DFT results

Calculations on the Na-Ga pair (Na_{i}–Ga_{Si}) in α-quartz SiO2 (charge 0, atom: Na with 6 O at 2.16 to 2.69 Å, part of the defect) with r2SCAN ΔSCF (remark: such values missed their lab check, which had only other elements) yield a Na 1s core-level binding energy shift relative to interstitial Na in charge state +1 of -1.27 eV, an initial-state term of ΔEB(Na 1s) (reference: interstitial Na, defect charge +1) of -1.21 eV and a Na 1s XPS shift due to final-state effects (referenced to interstitial sodium in the +1 charge state) of -0.06 eV.
With r2SCAN ΔSCF, we obtain for the H-Na pair (H_{i}–Na_{Zn}) in sphalerite (ZnS) (charge 0, atom: Na with 6 S at 2.53 to 3.13 Å and 3 Zn at 2.84 Å, part of the defect) (remark: such values missed their lab check, which had only other elements) a Na 1s binding energy minus that of sodium substituting for zinc in charge state -1 of 1.11 eV, an initial-state Na 1s binding-energy shift with respect to the Na_Zn defect with charge -1 of 1.18 eV and a final-state contribution to the Na 1s core-level shift relative to Na on the Zn site in charge state -1 of -0.07 eV.